Simulation summary

DD-RSH-CAM run on tetragonal perovskite BaTiO3, Co-for-Ti substitution (Co(Ti)) (remark: the perfect host is probably unstable at 0 K; a further charge may be stable; this method missed its lab check) finished: upper limit of the stable charge-state range = 2 e
r2SCAN run on interstitial C defect in the near-interface region of a SiO2/4H-SiC(1-100) stack, in amorphous SiO2, 5.1 Å from interface 2, coordinated by 1 O and 1 Si in charge state +2 and by 1 O and 2 Si in charge state -2 (remark: one site in one model; a metastable level in HSE06; includes a wider rearrangement of the stack; the defect moves or rebonds away from this site; not converged with the cell's size; the same calculation in HSE06 missed its lab check) finished: E(+2/+1) − EV in terms of the 4H-SiC valence band edge = 0.72 eV
RPBE//r²SCAN+rVV10 run on α-cristobalite SiO2(101) with 4.9 NH2 per nm², reaction N-H* + MgCp2 → N-Mg(C5H5)* + CpH (first ligand exchange), 1.63 nm² cell (remark: not checked against measurements; a ligand has slipped in that state; the surface is metastable, as it has a lower form) finished: ΔE_ads of the pre-reaction complex (negative when bound) = 0.48 eV
HSE06 on r²SCAN geometries run on amorphous In-Zn oxide (In:Zn = 5:1), O atom (bonded to 3 In; 3.78 Å from the defect) at interstitial H (charge -1; as a hydroxyl; nearest metals In at 2.6 Å, In at 2.8 Å, In at 2.8 Å, In at 2.8 Å and In at 2.8 Å) (remark: such values missed their lab check; a learned potential made the glass; it may ionize in a larger cell; metals trap two of the electrons, and in HSE06 such forms are almost never as stable as charge +1; includes a lasting rearrangement of the glass) finished: nuclear quadrupole coupling constant C_Q of ¹⁷O = 5.32 MHz
PBEsol on HSE06 geometries run on wurtzite GaN (space group P63mc), Ca on Ga's site next to Fe on Ga's site, charge -1, spin 5/2, about Cs symmetry, nucleus: Fe with 4 N at 1.89 to 2.00 Å, part of the defect and with the most spin (remark: transition-metal guests' couplings missed their lab check; the orbital term is left out, and may be large) finished: ⁵⁷Fe isotropic HFC constant = -11.2 MHz, anisotropic ⁵⁷Fe hyperfine coupling constant b (A∥ = a + 2b) = -0.34 MHz
LC-ωPBE-D3(BJ)/SMD//B3LYP-D4 run on the aqueous cleavage of the Si-N bond of Si(NH2)F2-N(SiH3)2 (a cluster model of silicon nitride) by H3PO4 with H3O⁺, 3 further explicit waters, etchant at 1 mol/L, its parts already together, associative path (remark: this method missed its lab check; no saddle was found, so a constrained structure stands in for it) finished: first transition-state free energy referenced to the reactants at infinite separation (silicon–oxygen bond formation, 25 °C) = 10.8 kJ/mol
HSE06 on r²SCAN+rVV10 geometries run on antipolar orthorhombic (Pbca) ZrO2 with Y on 6.25% of the cation sites and W on 3.12% of the cation sites, stress-free, one quasi-random Zr29Y2WO64 cell (remark: not checked against measurements) finished: highest occupied state relative to that of the ferroelectric Pca2_1 phase (anion alignment) = -0.13 eV, CBM relative to the polar Pca21 phase's CBM, anion-aligned = -0.07 eV
harmonic transition-state theory on r²SCAN+rVV10//rev-vdW-DF2 run on the reaction SiH3Cl* → SiH2Cl* + H* on Si-terminated tetragonal MoSi2(112) precovered with 9.7 CO per nm², 1.24 nm² cell (remark: the same calculation in rev-vdW-DF2 missed its lab check on clean surfaces' barriers; the surface itself rearranges; the layer rearranges into a lower form than its reference; an adsorbed state may be short-lived; the layer has a lower arrangement that the search missed; counts from the reactant's rearranged layer; the top may be too high, as its layer is in a higher form than the reactant's; may include a further rebuilding of the surface) finished: log10 of the forward rate constant in s⁻¹ at 200 °C = -12.0, log10 of the forward rate constant in s⁻¹ at 300 °C = -7.9, log10 of the forward rate constant in s⁻¹ at 400 °C = -4.9
r²SCAN+rVV10 run on bilayer of GaSe-type Ga2SSe (Se-Ga-Ga-S from the bottom) on PtSe2 in AbC BccB stacking, anion positions in capital letters, lowest plane first, strained to remove the lattice mismatch (remark: not checked against measurements) finished: energy relative to AbC AbbA stacking = -4.62 meV per unit cell, van der Waals gap (distance between facing atomic planes) = 3.248 Å, potential step ΔV (upper minus lower vacuum) = -105.1 mV, interlayer C-mode frequency (rigid-layer approximation) = 13.5 1/cm, interlayer breathing mode frequency in the rigid-layer approximation = 26.2 1/cm, interlayer electron transfer (bottom to top) = -3.19 ×10¹² cm⁻²
HSE06-D3(BJ)//r²SCAN+rVV10 with a CCSD(T) cluster correction run on (110) surface of silicon with every outermost atom terminated by a single hydrogen atom, etch step H(g) → H (on the site's neighbour Si), with the surface's Si-Si parted (the first reaction of H• near the Si-Si chain bond of (*Si)(*SiH)2SiH), 1.25 nm² supercell (remark: not checked against measurements) finished: product energy relative to the separated reactants = -0.89 eV
r2SCAN run on a-In–Ga–Zn–O with cation ratio In:Ga:Zn = 2:1:2, Zn atom (bonded to 4 O; 3.29 Å from the defect) at an O vacancy holding one H (charge +1; as H on metal; the missing O was bonded to 2 Ga and 1 Zn; nearest metals Ga at 1.7 Å, Zn at 2.1 Å, Ga at 2.8 Å, Zn at 2.9 Å and In at 3.4 Å) (remark: such values missed their lab check; a learned potential made the glass; includes a lasting rearrangement of the glass) finished: QCC C_Q for Zn-67 = 27.9 MHz, asymmetry parameter η of the electric field gradient tensor = 0.77
LDA run on perovskite BaZrO3 with 2 Y substituting for Zr and 1 O vacancy per 8 formula units, lowest-energy ordering among those sampled, stress-free, SG Pmm2, pseudocubic lattice parameters ordered a ≤ b ≤ c (remark: the same calculation in r2SCAN+rVV10 missed its lab check; the cell is polar, so this may be a frozen ferroelectric's response) finished: a-axis soft-mode frequency = 95 1/cm, polar soft-mode frequency ωSM along b = 118 1/cm, wavenumber of the soft transverse optical phonon polarised along c = 139 1/cm, fraction of the a-axis ionic permittivity due to the soft mode = 0.16, Δε_soft/ε_ion along b = 0.26, proportion of the ionic dielectric response along c arising from the soft phonon = 0.18